Computed values

Crystal  Case  Method  Remark  Result
single gas-phase pair of neutral C and Tl atoms  lowest state found, head-on (180° c.m. scattering), c.m. energies  scalar-relativistic PBE0  not checked against measurements  minimum interatomic separation R_min in a collision at 300 eV 0.671 Å; minimum interatomic separation R_min in a collision at 1000 eV 0.4609 Å; minimum interatomic separation R_min in a collision at 3000 eV 0.3051 Å
single gas-phase pair of neutral Na and Ni atoms  lowest state found, head-on (180° c.m. scattering), c.m. energies  scalar-relativistic MP2  not checked against measurements  minimum interatomic separation R_min in a collision at 1 eV 1.757 Å; minimum interatomic separation R_min in a collision at 3 eV 1.586 Å; minimum interatomic separation R_min in a collision at 10 eV 1.323 Å; minimum interatomic separation R_min in a collision at 100 eV 0.851 Å; minimum interatomic separation R_min in a collision at 300 eV 0.624 Å; minimum interatomic separation R_min in a collision at 1000 eV 0.4212 Å
single gas-phase pair of neutral Ir and Tl atoms  lowest state found, head-on (180° c.m. scattering), c.m. energies  scalar-relativistic LDA  not checked against measurements; lacks spin-orbit coupling, which matters here  minimum interatomic separation R_min in a collision at 1 eV 1.959 Å; minimum interatomic separation R_min in a collision at 3 eV 1.894 Å; minimum interatomic separation R_min in a collision at 10 eV 1.747 Å; minimum interatomic separation R_min in a collision at 30 eV 1.542 Å; minimum interatomic separation R_min in a collision at 100 eV 1.283 Å
single gas-phase pair of neutral Ru and Sb atoms  lowest state found, head-on (180° c.m. scattering), c.m. energies  scalar-relativistic Hartree-Fock  not checked against measurements  minimum interatomic separation R_min in a collision at 3000 eV 0.512 Å
an isolated pair of neutral Be and Ni atoms  lowest electronic state found, head-on collision, by centre-of-mass energy  scalar-relativistic CCSD(T)  not checked against measurements  minimum interatomic separation R_min in a collision at 1000 eV 0.2915 Å; minimum interatomic separation R_min in a collision at 3000 eV 0.177 Å
single gas-phase pair of neutral Rh and Os atoms  lowest state found, head-on (180° c.m. scattering), c.m. energies  scalar-relativistic PBE0  not checked against measurements; lacks spin-orbit coupling, which matters here  minimum interatomic separation R_min in a collision at 1 eV 1.783 Å; minimum interatomic separation R_min in a collision at 3 eV 1.708 Å; minimum interatomic separation R_min in a collision at 10 eV 1.561 Å; minimum interatomic separation R_min in a collision at 30 eV 1.389 Å; minimum interatomic separation R_min in a collision at 100 eV 1.169 Å
single gas-phase pair of neutral Ca and Ag atoms  lowest state found, head-on (180° c.m. scattering), c.m. energies  scalar-relativistic MP2  not checked against measurements  minimum interatomic separation R_min in a collision at 1 eV 2.038 Å; minimum interatomic separation R_min in a collision at 3 eV 1.869 Å; minimum interatomic separation R_min in a collision at 10 eV 1.604 Å; minimum interatomic separation R_min in a collision at 30 eV 1.342 Å; minimum interatomic separation R_min in a collision at 100 eV 1.054 Å; minimum interatomic separation R_min in a collision at 300 eV 0.815 Å
an isolated pair of neutral Tc and Sn atoms  lowest electronic state found, head-on collision, by centre-of-mass energy  scalar-relativistic Hartree-Fock  not checked against measurements  minimum interatomic separation R_min in a collision at 1 eV 2.217 Å; minimum interatomic separation R_min in a collision at 3 eV 2.070 Å; minimum interatomic separation R_min in a collision at 10 eV 1.816 Å; minimum interatomic separation R_min in a collision at 30 eV 1.539 Å; minimum interatomic separation R_min in a collision at 100 eV 1.226 Å; minimum interatomic separation R_min in a collision at 300 eV 0.952 Å
single gas-phase pair of neutral Mn and Ta atoms  lowest state found, head-on (180° c.m. scattering), c.m. energies  scalar-relativistic MP2  not checked against measurements  minimum interatomic separation R_min in a collision at 300 eV 0.831 Å; minimum interatomic separation R_min in a collision at 1000 eV 0.630 Å; minimum interatomic separation R_min in a collision at 3000 eV 0.4561 Å
single gas-phase pair of neutral Zn and Ru atoms  lowest state found, head-on (180° c.m. scattering), c.m. energies  scalar-relativistic ωB97M-V  not checked against measurements  minimum interatomic separation R_min in a collision at 1000 eV 0.611 Å; minimum interatomic separation R_min in a collision at 3000 eV 0.4386 Å
single gas-phase pair of neutral Br and Ta atoms  lowest state found, head-on (180° c.m. scattering), c.m. energies  scalar-relativistic ωB97M-V  not checked against measurements  minimum interatomic separation R_min in a collision at 300 eV 0.916 Å; minimum interatomic separation R_min in a collision at 1000 eV 0.677 Å; minimum interatomic separation R_min in a collision at 3000 eV 0.501 Å
single gas-phase pair of neutral Si and Fe atoms  lowest state found, head-on (180° c.m. scattering), c.m. energies  scalar-relativistic ωB97M-V  not checked against measurements  minimum interatomic separation R_min in a collision at 1000 eV 0.4498 Å; minimum interatomic separation R_min in a collision at 3000 eV 0.2974 Å